Computed values

[r2SCAN+rVV10] BiInTe in Pnma: formation energy = -0.30 eV/atom